- added chlorine atom in amorphous Ti<sub>35</sub>Al<sub>15</sub>N<sub>50</sub>, in one cell, at the most stable site, with nearby atoms Al 2.47, Ti 2.47, Ti 2.57, Al 2.74, N 2.79, N 2.83 Å away: r2SCAN (remark: a most stable site has a host atom moved to another place, and a lower one may have been missed; a learned potential made the glass) lowest of the three Cl vibrational frequencies with host atoms fixed 216 cm⁻¹, middle of the three Cl normal-mode frequencies in a rigid host 251 cm⁻¹, highest of the three Cl vibrational frequencies with host atoms fixed 269 cm⁻¹
- O<sub>2</sub>Ru [P4<sub>2</sub>/mnm], bound S–vacancy pair, with the vacancy on the O site,: r2SCAN (remark: not checked against measurements; run without spin, though r2SCAN would give the crystal moments) common logarithm of the vacancy content per matrix atom that puts half of the S in S–vacancy complexes at 100 °C -60.9, common logarithm of the vacancy content per matrix atom that puts half of the S in S–vacancy complexes at 400 °C -33.9, common logarithm of the vacancy content per matrix atom that puts half of the S in S–vacancy complexes at 800 °C -21.4